aluminum (111) (clean starting surface, added fluorine coverage 3.6 nm⁻²), recoil ejection of AlF from the surface, single trajectory, E<sub>recoil</sub> = 5.645 eV, AlF kicked collectively along the outward normal, 3 Al–Al + 2 Al–F bonds to the surface, Al depth 1.57 Å below the top atom, cell area 0.83 nm², 0 K | r²SCAN molecular dynamics | force pulling the AlF fragment back toward the surface at 223.54 fs 0.05 eV/Å